First-principles data

We ran r2SCAN+rVV10 on a neutral S vacancy (site 4 of 5) in a sheet of ordered W0.6Mo0.4S2 (30-atom cell) and found that its ionization potential is 5.87 eV.
We ran r2SCAN on a S-for-I substitution in a sheet of CaTlTeI (1 in 9) (remark: doubtful) and found that its ionization potential is 6.21 eV.
We ran r2SCAN+D4 on the (100) surface plane of ThCuPO (space group No. 129) (7.7 Å film) and found that its ionization potential is 3.21 eV.
We ran r2SCAN+D3(BJ) on the (11-20) surface plane of RbHS (space group No. 160) (10.3 Å film) and found that its ionization potential is 4.86 eV.
We ran HSE06 on the (001) surface plane of Ba2NbN3 (space group No. 15) (13.1 Å film) and found that its ionization potential is 4.12 eV.
We ran HSE06 on the (110) surface plane of ordered AgCl0.5Br0.5 (space group No. 122) (4.2 Å film) and found that its ionization potential is 6.98 eV.
When the (100) surface plane of ordered Si1.5Ge0.5C (space group No. 31) (9.3 Å film) is calculated with HSE06, the ionization potential is 5.27 eV.
When the (010) surface plane of BaPbHgO2Br2 (space group No. 8) (6.2 Å film) is calculated with PBEsol, the ionization potential is 5.37 eV.
We ran LDA on a sheet of Sb2SSeTe (space group No. 12) (2 layers) and found that its ionization potential is 5.05 eV.
When a (11-20) film of HgAsP (about 9 Å thick (on the ordered crystal's own axes), with Bi for the outermost P) is calculated with r2SCAN, the ionization potential is 4.10 eV.
When the (100) surface plane of YBiV2O8 (space group No. 119) (7.2 Å film) is calculated with HSE12+SOC, the ionization potential is 8.37 eV.
We ran r2SCAN on the (100) surface plane of Ca3Ag2F8 (space group No. 10) (13.3 Å film) and found that its ionization potential is 5.72 eV.
We ran HSE06 on the (100) surface of NbVO5 (space group P4/nmm) (16.9 Å film) and found that its ionization potential is 8.44 eV.
We ran HISS+SOC on the (110) surface of Sr2AuSb (space group Fm-3m) (8.2 Å film) and found that its ionization potential is 3.33 eV.
We ran HSE06 on the (110) surface plane of ordered MgSe0.5Te0.5 (space group No. 122) (8.8 Å film) and found that its ionization potential is 6.47 eV.
We ran HISS on the (010) surface plane of RhAsS (space group No. 29) (5.8 Å film) and found that its ionization potential is 5.63 eV.